Calculated properties

formula & symmetry & system & functional & remark & result \\
\hline
cubic NbNi$_2$Sn & Fm$\bar{3}$m, cubic & $\mathrm{Sn_{Nb}}^{0}$ defect, supercell of 32 atoms & HSE06 & doubtful & DOS near E$_F$ (about ±0.4 eV) 0.359 states/eV per atom \\
monoclinic In$_2$GaAl$_3$N$_6$ & Pm, monoclinic & - & r²SCAN & - & unit-cell edge length a 4.598 angstrom; length of lattice vector b 3.235 angstrom; unit-cell parameter c 9.782 angstrom \\
orthorhombic Hf$_2$ZrCo$_2$Si$_3$ & Cmcm, orthorhombic & - & SG4 & - & DOS near E$_F$ (about ±0.4 eV) 0.736 states/eV per atom \\
(001) orthorhombic TiAu$_2$Zn$_2$ surface & Cmcm, orthorhombic & d$_{slab}$ = 4.3 Å & PET-MAD-S 1.6 (machine-learned potential) & - & γ$_{surf}$ 1.12 J/m2 \\
LuCuSrSe3 & Cmcm & - & PET-OMat-S (machine-learned potential) & - & bulk elastic modulus 50 GPa \\
monoclinic Ta$_4$MoSSe$_9$ & Cm, monoclinic & $\mathrm{Bi_{Se}}$ defect (site 9 of 9), 1 of 27 replaced & optB88-vdW & doubtful: it includes the strain energy of another functional's geometry & substitution energy E$_{sub}$ 2.14 eV \\
In₆Al₂Pd₂Ce & C2/m & - & rVV10 & doubtful: it includes the strain energy of another functional's geometry & formation energy -0.27 eV per atom \\
orthorhombic PbZrO$_3$ & Pbam, orthorhombic & $\mathrm{S_{O}}$ defect (site 5 of 5), 1 of 24 replaced & HISS & - & calculated largest spacing between adjacent energy levels near the Fermi level 3.832 eV; calculated gap between the highest occupied and lowest unoccupied levels 3.832 eV \\
(110) orthorhombic LaGaSe$_2$ surface & Cmcm, orthorhombic & d$_{slab}$ = 8.2 Å & PBEsol & - & γ$_{surf}$ 0.58 J/m2 \\
CuNb2O6 & P-1 & (100) surface, 3.6 Å film & MACE-MPA-0 (machine-learned potential) & not the ground state & γ$_{surf}$ 0.54 J/m2 \\
ScRhPtZn & F-43m & (110) surface, 6.6 Å film & PBEsol & - & DOS near E$_F$ (about ±0.2 eV) 0.370 states/eV per atom \\
tetragonal Ta$_4$Rh$_5$In & P4/mmm, tetragonal & - & MACE-MPA-0 (machine-learned potential) & - & Voigt–Reuss–Hill shear modulus 68.24 GPa; VRH Young's modulus 183.7 GPa; elastic stiffness coefficient c$_{11}$ 331.3 GPa; elastic stiffness coefficient c$_{12}$ 126.6 GPa; elastic stiffness coefficient c$_{13}$ 145.2 GPa; elastic stiffness coefficient c$_{33}$ 289.9 GPa \\
hexagonal Ir$_3$Ni & P$\bar{6}$m2, hexagonal & $\mathrm{Ni_{Ir}}^{0}$ defect (next to 9 Ir and 3 Ni), Ir-rich limit, 36-atom supercell & vdW-DF2 & doubtful: it includes the strain energy of another functional's geometry & formation enthalpy -1.58 eV \\
trigonal Ca$_2$LaFe$_3$O$_9$ & P$\bar{3}$m1, trigonal & - & PBEsol & - & atomic volume 10.6 Å³/atom \\
(11$\bar{2}$0) rhombohedral Hg$_2$Zn$_3$Se$_2$Te$_3$ surface & R3m, rhombohedral & d$_{slab}$ = 4.3 Å & LDA & doubtful: it includes the strain energy of another functional's geometry & γ$_{surf}$ 0.30 J/m2 \\
stannite Cu$_2$HgSiTe$_4$ & I$\bar{4}$2m, tetragonal & $\mathrm{Pd_{Si}}$ defect, 1 of 4 replaced & HSE06 & doubtful: it includes the strain energy of another functional's geometry & substitution energy E$_{sub}$ 1.15 eV \\
cubic CuBC$_4$N$_4$ & P$\bar{4}$3m, cubic & $\mathrm{Re_{Cu}}$ defect, 1 of 4 replaced & MACE-MPA-0 (machine-learned potential) & - & substitution energy E$_{sub}$ 2.88 eV \\
monoclinic Hf$_3$Zr$_2$S$_2$Se$_8$ & Cm, monoclinic & - & TM & doubtful: it includes the strain energy of another functional's geometry & formation energy -1.44 eV per atom \\
Ga3AlN3P & Pm & Zn substituting for Ga (site 1 of 3), 1 in 12 & r²SCAN & - & unit-cell edge length a 5.461 angstrom; length of lattice vector b 3.255 angstrom; unit-cell parameter c 5.852 angstrom; doped-site bond distance d$_{avg}$, averaged over the 4 nearest neighbours 2.104 angstrom; relative variation of the volume per atom -0.507 % \\
monoclinic Sr$_3$Mg$_3$Ga$_8$ & C2/m, monoclinic & $\mathrm{Va_{Sr}}^{0}$ defect (site 1 of 2), relative to the pure elements, supercell of 28 atoms & PET-OMAD-S (machine-learned potential) & - & formation enthalpy 2.55 eV \\
Mg2CdHg4Te7 & R3m & neutral Te vacancy (site 3 of 7), 42-atom cell, from the pure elements & r2SCAN+SOC & doubtful: it includes the strain energy of another functional's geometry & formation enthalpy 1.39 eV \\
(100) orthorhombic KZrF$_5$ surface & Immm, orthorhombic & d$_{slab}$ = 10.4 Å & r2SCAN-L & - & VBM depth below vacuum 7.83 eV \\
orthorhombic Ti$_5$NbCo$_6$ & Immm, orthorhombic & - & TASK & - & DOS near E$_F$ (about ±0.4 eV) 0.782 states/eV per atom \\
(110) orthorhombic SrNi$_4$P$_2$ surface & Cmmm, orthorhombic & d$_{slab}$ = 14.9 Å & r2SCAN+rVV10 & - & E$_{vac}$ − E$_F$ 4.55 eV \\
monoclinic SrCaSi$_2$N$_2$ & P2$_1$/m, monoclinic & - & r²SCAN & - & formation energy -0.90 eV per atom \\
(100) tetragonal CaCu$_2$Zn$_2$ surface & I4/mmm, tetragonal & d$_{slab}$ = 8.2 Å & HSEsol & doubtful: it includes the strain energy of another functional's geometry & γ$_{surf}$ 0.99 J/m2 \\
hexagonal ZrRh$_3$Ge$_2$ & P6$_3$/mmc, hexagonal & $\mathrm{O_{i}}^{0}$ defect, relative to the pure elements, supercell of 36 atoms & HSE06 & doubtful: it includes the strain energy of another functional's geometry & formation enthalpy -1.27 eV \\
MgRuRhSi & F-43m & (110) surface, 8.4 Å film & BEEF-vdW & doubtful: it includes the strain energy of another functional's geometry & γ$_{surf}$ 1.78 J/m2 \\
(001) monoclinic CaV$_2$O$_6$ surface & C2/c, monoclinic & d$_{slab}$ = 8.3 Å & HISS & - & electron affinity 3.62 eV \\
(010) monoclinic ordered Mg$_{0.5}$Cd$_{0.5}$Te surface & C2/m, monoclinic & d$_{slab}$ = 10.5 Å & LDA & doubtful & E$_{vac}$ − E$_F$ 4.71 eV \\
famatinite (Cu$_3$SbS$_4$) & - & - & LDA & - & DOS near E$_F$ (about ±0.4 eV) 0.298 states/eV per atom \\
(11$\bar{2}$0) hexagonal Lu$_2$O$_2$Se surface & P6$_3$/mmc, hexagonal & d$_{slab}$ = 3.7 Å & r²SCAN & - & γ$_{surf}$ 1.01 J/m2 \\